Crystal & Symmetry & Case & Functional & Calculated electronic band gap [eV] \\
\hline
K₂Se₂O₇ & #15 & start: r²SCAN & GW (G₀W₀@r2SCAN) & 7.3 \\